HSEsol predicts that CaF₂ (Fm-3m) has a computed lowest direct band-gap energy E_dir of 9.475 eV. When it is measured, the smallest direct gap is 11.7 eV (fluorite, single crystal, Γ15-Γ1 interband transition, above exciton peak, reflection spectra). DFT-r2SCAN gives the neutral Sc vacancy (site 2 of 3) in Sc₃InGaN₅ (R3m) (pure-element reservoirs, 40-atom supercell) an E_f of 10.3 eV. DFT-r2SCAN predicts that Hf incorporated on the Ta sublattice in TiTa₂Ge₃Si₃ (C2) (16.7% Hf doping) has a N(E) within ~0.4 eV of EF of 0.255 states/eV per atom. r²SCAN+D3(BJ) gives BaZn2O3 (Immm) a total (electronic + ionic) dielectric constant of 22. DFT-r2SCAN gives Ge incorporated on the Si sublattice in A15 Nb₃Si (Pm-3n) (on 1 of 8 sublattice sites) an energy of substitution of 0.3 eV. r²SCAN+D3(BJ) predicts that Zr₂VSe₆ (C2/m) has a volume per atom of 25 Å^3/atom. SevenNet-l3i5 (machine-learned potential) gives a neutral Cu-on-Pd antisite (4-fold site) in Pd₃CuO₆ (Cmmm) (pure-element reservoirs, 30-atom supercell) an E_f of -0.5 eV. r²SCAN+D3(BJ) predicts that NbMo3S8 (Cm) has a mean interlayer spacing ⟨d⟩ of 6.015 Å. DFT-r2SCAN predicts that neutral N at an interstitial site in MgZr₂In (I4/mmm) (32 atoms/cell) has a max. displacement of host atoms of 0.151 Å. DD-PBE0 gives Re incorporated on the Nb sublattice in monoclinic AlNbO₄ (on 1 of 6 sublattice sites) a computed largest gap near EF of 3.265 eV, a computed energy gap between occupied and unoccupied states of 3.265 eV, a net spin magnetisation per cell of 2 μB and a maximum site-projected spin moment of 0.936 μB. DFT-r2SCAN predicts that Ga incorporated on the Si sublattice in Zr₂MoSi₂ (P4/mbm) (on 1 of 12 sublattice sites) has an energy of substitution of 0.7 eV. DFT-r2SCAN gives Rb₂HOBr (P2₁/m) a volume per atom of 26 Å^3/atom. SevenNet-l3i5 (machine-learned potential) predicts that CoNi₃Pt₄ (P1) has a formation energy per atom of -0.1 eV atom⁻¹. DFT-PBEsol gives L10 NbIr a N(E) within ~0.4 eV of EF of 0.842 states/eV per atom. DFT-HSE06 gives the neutral Ga vacancy (next to 6 Fe, 7 Ga and 1 Zr) in ZrFe₅Ga₇ (C2) (26 atoms/cell) a N(E) within ~0.4 eV of EF of 0.303 states/eV per atom, a spin polarisation in the vicinity of the Fermi level of -12.58 %, a net spin magnetisation per cell of 24.45 μB and a maximum site-projected spin moment of 2.992 μB. DFT-r2SCAN gives La₅Pt₂ (001) (C2/c) (slab thickness = 10.8 Å) an average nearest-neighbor distance of 2.895 Å, a geometric slab thickness excluding atomic radii of 9.443 Å and a separation of the closest pair of atoms of 2.779 Å. DFT-PBEsol predicts that BaPtGa (P4/nmm) has a N(E) within ~0.2 eV of EF of 0.689 states/eV per atom. DFT-PBEsol gives the neutral Nb vacancy (site 2 of 2) in ordered Ta₀.₅Nb₀.₅C (P2/m) (24 atoms/cell) a N(E) within ~0.4 eV of EF of 0.306 states/eV per atom. HISS gives PrTlTe₂ (R-3m) a net magnetization of 0.5 μB per atom. DFT-r2SCAN predicts that As incorporated on the P sublattice (4-fold site) in Sr₂Zn₂P₃ (P-1) (on 1 of 12 sublattice sites) has an energy of substitution of 0.1 eV. DFT-r2SCAN gives the neutral Pt vacancy (site 2 of 4) in Ca₂MgPt₇P₃ (I-4m2) (26 atoms/cell) an average outward relaxation of the first-neighbor shell around the defect of 0.029 Å and a max. displacement of host atoms of 0.048 Å. GW (G0W0 from r²SCAN) predicts that NaHClBr (010) (Cm) (slab thickness = 6.6 Å) (remark: doubtful) has a computed band gap Eg of 8.2 eV. DFT-r2SCAN gives V₂CrMn (P4/mmm) a unit-cell parameter a of 4.067 Å and a c-axis length of 2.872 Å. PBEsol+DMFT gives a (100) film of Rb2NaMnF6 (about 12 Å thick) a maximum long-time d-shell magnetic moment in the paramagnetic phase of 3.918 μB and a highest instantaneous on-site magnetic moment of the d electrons of 3.969 μB. BEEF-vdW gives the (10-11) surface of TaZn3 (P63/mmc) (9.4 Å film) an E_vac − EF of 4.5 eV. DFT-r2SCAN gives a neutral Al-on-Ca antisite in Ca₃AuAl₃Ge₂ (P31m) (27 atoms/cell) a N(E) within ~0.4 eV of EF of 0.226 states/eV per atom. MACE-MPA-0 (machine-learned potential) gives Y4Zn3Al (R-3m) a bulk modulus K of 59 GPa. HISS gives IrCo (P-6m2) a N(E) within ~0.2 eV of EF of 0.498 states/eV per atom, a spin polarisation in the vicinity of the Fermi level of -51.81 % and a maximum site-projected spin moment of 2.254 μB. DFT-HSE06 gives BaSrCdPBi (Cmc21) a volume per atom of 33 Å^3/atom. DFT-PBEsol predicts that Bi incorporated on the Ru sublattice in Sr₂CaRuO₆ (P2₁/c) (on 1 of 4 sublattice sites) has a N(E) within ~0.4 eV of EF of 0.335 states/eV per atom, a spin polarisation in the vicinity of the Fermi level of 63.62 %, a net spin magnetisation per cell of 4.998 μB and a maximum site-projected spin moment of 0.903 μB. DFT-HSE06 predicts that Al incorporated on the Cu sublattice in orthorhombic SrCuO₂ (on 1 of 8 sublattice sites) has a N(E) within ~0.4 eV of EF of 0.161 states/eV per atom. DFT-PBEsol predicts that ordered Hf₀.₅Zr₀.₅O₂ (110) (I4₁/amd) (slab thickness = 3.6 Å) has a surface energy of 1.0 J/m^2.